Calculations on the gas-phase dissociative ionization e⁻ + AlMeBr2 → AlMeBr⁺ + Br + 2 e⁻ with B2GP-PLYP-D3(BJ)//ωB97X-D3(BJ) (remark: not checked against measurements) yield a thermochemical threshold at 0 K of 11.14 eV.